Calculated properties

crystal & space group & functional & result \\
\hline
vacancy-ordered double perovskite Cs$_2$PtBr$_6$ & - & DFT-PBEsol & bulk elastic modulus 11 GPa \\
tetragonal O4 Si1 Sr2 & I4/mmm, No. 139 & DFT-PBEsol & orientationally averaged effective hole mass (harmonic average) 1.143 m_e; Voigt–Reuss–Hill shear modulus 84.47 GPa; Hill-averaged Young's modulus 210.7 GPa; single-crystal elastic constant C11 229.9 GPa; single-crystal elastic constant C12 93.52 GPa \\
trigonal F6 Sn1 Sr1 & P312, No. 149 & rev-vdW-DF2 & volume per atom 18 Å³/atom \\
trigonal Cd4 Mg2 Se1 Te5 & P3m1, No. 156 & hybrid DFT (HSE06) & computed band gap 1.5 eV \\